[LAK with a full core hole on r2SCAN geometries] amorphous In-Zn oxide (In:Zn = 1:2), O atom (neighbours In at 2.13 Å (which has 6 O), In at 2.17 Å (5 O), In at 2.27 Å (6 O), In at 2.27 Å (6 O)), defect-free, quenched sample 3, 1 eV broadening, energy scale calibrated to ZnO's measured peak (remark: not checked against measurements; a learned potential made the glass): X-ray absorption cross-section σ at O K-edge peak 1 of 3 = 1.05 Mb, O K-edge XAS peak cross-section (peak 2 of 3) = 0.99 Mb, O K-edge absorption cross section at the 3rd of 3 peaks = 0.37 Mb